First-principles data

Crystal & Space group & System & Functional & Theoretical energy band gap [eV] \\
\hline
TiSi3C4 & Pmm2 & -0.5% biaxial strain in the (001) plane & HSE & 2.14 \\
MoSTe & Cm & +3% uniaxial strain along [010] & HSE06+D3(BJ) & 1.02 \\